1. Ba4AsBr4Cl (space group Immm): HSE06 hybrid DFT highest zone-centre vibration of the computed cell 152.1 cm⁻¹, energy of mixing from Ba4AsBr5 and Ba4AsCl5 in the Immm structure 7.259 meV/atom
2. gadolinium scandium oxide Gd3ScO (space group Pm-3m), (001) plane strained biaxially by -2.4%: DFT (PBEsol) (remark: not the ground state) net magnetic moment 4.3 μB per atom
3. Y3O4Br (space group P4/mmm): r2SCAN meta-GGA mean electron effective mass 0.45 electron masses
4. PbZn3SSe3 (space group P3m1): MN15-L calculated smallest direct gap 1.528 eV